Pb2ScTaS6 (lead scandium tantalum sulfide) [No. 53]
functional: LDA
remark: doubtful: it includes the strain energy of another functional's geometry
energy relative to the C2/m order: 18.30 meV/atom

CrHf4NbN6 (chromium hafnium niobium nitride) [No. 164], +2.4% uniaxial strain along [0001], other dimensions held
functional: HSEsol
calculated band gap: 0.00 eV

wurtzite-derived ZnSiN2, +3% uniaxial strain along [010]
functional: PBE+D3(BJ)
calculated smallest direct gap: 3.769 eV

Mn2MoO6 (manganese molybdenum oxide) [No. 136]
functional: PBE+U
largest spin moment on one atom: 3.890 μB

Ta2NbVO10 [Pm], +3% uniaxial strain along [100]
functional: r²SCAN
lattice constant a: 4.040 Å
lattice constant b: 3.771 Å
lattice constant c: 12.60 Å
density: 5.759 g/cm³
mean distance to the nearest neighbour: 1.822 Å
shortest distance from V to its first shell of neighbours: 1.596 Å

ordered Si0.5Sn0.5 [No. 160]
functional: GGA-PBE
formation energy: 0.18 eV per atom

Zn6SSe4Te [No. 156]
functional: PET-OMat-S (machine-learned potential)
volume: 24.0 Å³ per atom

Sn3ZnO4 [R3m], at 1 GPa
functional: LDA
hole mass (harmonic mean over directions): 1.201 m_e